We ran transition-state theory on rev-vdW-DF2//r2SCAN+rVV10 (no better than guessing on published processes) on the initial uptake of MoCl5 after the inhibitor (dimethylamino)trimethylsilane (100 Pa; a layer with a one-molecule gap in each cell wherever it stays, which leaves dried SiO2 with none) on bare Mo(110) versus dried amorphous SiO2, with strained, exposed Si and 1.4 free OH per nm² (gas-phase precursor at a pressure of 10 Pa) (remark: this method missed its lab check on sticking probabilities; first steps on ideal surfaces, not a film's selectivity; one patch of a glass that a learned potential made; the slab has a lower form; this approach missed its lab check on selectivity; uptake on Mo(110) may be too high; uptake on dried SiO2 may be too high) and found that its log10 of the uptake rate on Mo(110) over that on dried SiO2 (250 °C) is 0.0 and its log10 of the uptake rate on Mo(110) over that on dried SiO2 (400 °C) is 0.0.